Simulation summary

Task: estimate the r2SCAN result for a neutral calcium self-interstitial (Ca(i)) in BaCa3Se4 (P63/mmc) (48-atom simulation cell) (remark: doubtful).
Answer: total magnetization of the cell 1.994 Bohr magnetons

Q: What does r2SCAN give for Ge substituting for As in Al2PAs (P-6m2) (1 in 9)?
A: The energy of substitution is 1.4 eV.

Task: estimate the PBEsol result for La3Ni8Sn (Cm).
Answer: electronic density of states near the Fermi level (within about 0.4 eV) 0.744 states/eV per atom

Task: estimate the HSE06 result for Ag2SiSSe2 (Cmc21).
Answer: mass density 5.069 g cm⁻³, average nearest-neighbour interatomic distance 2.344 Å, cell parameter a 12.30 Å, lattice parameter b 7.231 Å, c 6.392 Å and mean interatomic distance between silver and its 4 nearest neighbouring atoms 2.665 Å

Q: What does LDA give for Bi2Te2Se(100) surface (P21/m) (d_slab = 12.3 Å)?
A: The ionisation energy is 5.2 eV.

Q: What does LDA give for boron on the aluminum site (B(Al)) in aluminum antimonide (F-43m) (substituted fraction x = 1/27) (remark: doubtful: it includes the strain energy of another functional's geometry)?
A: The energy of substitution is 2.0 eV.

Task: estimate the rev-vdW-DF2 result for a slab cut parallel to the (100) plane of Ba2Cu2O3 (slab thickness of about 13 Å, indexed in the ordered cell, Ba atoms nearest the surface replaced with Pb).
Answer: electron affinity χ 3.6 eV

Q: What does r2SCAN+D3(BJ) give for Ir4CuAl5(110) surface (P4/mmm) (d_slab = 8.4 Å)?
A: The electronic density of states near the Fermi level (within about 0.2 eV) is 0.379 states/eV per atom.

Q: What does HSE06 give for Mn substituting for Nb in NbRh (P4/mmm) (1 in 16)?
A: The energy of substitution is 1.9 eV.

Task: estimate the GAM result for the (11-20) surface of CrTiSiN (R3m) (8.7 Å film) (remark: doubtful: it includes the strain energy of another functional's geometry).
Answer: specific surface energy 1.7 J/m2

Q: What does PET-MAD-S 1.6 (machine-learned potential) give for a neutral B-on-Rh antisite in MgRh3B (Pm-3m) (35-atom cell, from the pure elements)?
A: The formation energy E_f is 0.7 eV.

Task: estimate the HISS result for the (110) surface of NbRu3Co2Al4 (P4mm) (6.4 Å film).
Answer: computed VBM–CBM gap 0.0 eV

Task: estimate the r2SCAN+D3(BJ) result for silicon on the indium site (Si(In)) (site 4 of 4) in ScIn4N5 (Cm) (substituted fraction x = 1/12).
Answer: computed max. energy gap near EF 0.954 eV and computed gap between the highest occupied and lowest unoccupied levels 0.000 eV

Task: estimate the PET-OMat-S (machine-learned potential) result for V5Mn6Ge (Cmmm).
Answer: cell volume per atom 12 Å³/atom

Q: What does PBEsol give for germanium on the aluminum site (Ge(Al)) (next to 6 Al, 4 Cu and 4 Rh) in RhCu2Al3 (P4/mmm) (substituted fraction x = 1/12)?
A: The electronic density of states near the Fermi level (within about 0.4 eV) is 0.343 states/eV per atom.

Q: What does r2SCAN give for MgLa2(100) surface (Cmcm) (d_slab = 7.6 Å)?
A: The work function Φ is 2.8 eV.

Task: estimate the r2SCAN result for BaSn4Sb2 (R-3m) (remark: doubtful).
Answer: electronic density of states near the Fermi level (within about 0.4 eV) 0.431 states/eV per atom

Task: estimate the PBEsol result for chromium on the germanium site (Cr(Ge)) in dinickel germanide (P63/mmc) (Cr doping level: 25%).
Answer: electronic density of states near the Fermi level (within about 0.4 eV) 0.807 states/eV per atom, spin polarization ratio near the Fermi energy 16.66 %, total magnetization of the cell 2.99 Bohr magnetons and largest atomic spin magnetic moment 2.120 Bohr magnetons

Task: estimate the PBEsol result for Ag2GeS2Se (Cmc21) (remark: without LO-TO splitting).
Answer: maximum zone-center phonon frequency (no LO-TO splitting) 393 cm-1

Q: What does r2SCAN give for ZnAl(100) surface (P4/nmm) (d_slab = 12.7 Å)?
A: The electronic density of states near the Fermi level (within about 0.2 eV) is 0.325 states/eV per atom.

Q: What does DD-RSH-CAM give for a neutral bismuth-on-actinium antisite (Bi(Ac)) in Na2AcBiSe4 (P2/m) (32-atom simulation cell)?
A: The computed max. energy gap near EF is 2.222 eV and the computed gap between the highest occupied and lowest unoccupied levels is 2.222 eV.

Task: estimate the r2SCAN result for a neutral gallium-on-copper antisite (Ga(Cu)) in Ni3Cu2Ga (Cmmm) (36-atom simulation cell, with respect to the elemental phases).
Answer: formation energy E_f -1.1 eV

Task: estimate the PBEsol result for Ra2AsI(11-20) surface (R-3m) (d_slab = 7.4 Å).
Answer: computed VBM–CBM gap 0.2 eV

Q: What does MACE-MPA-0 (machine-learned potential) give for a neutral vacancy on the cobalt sublattice (V(Co)) (14-fold site) in MnCo3Ga2 (Cmmm) (24-atom simulation cell, with respect to the elemental phases)?
A: The formation energy E_f is 0.8 eV.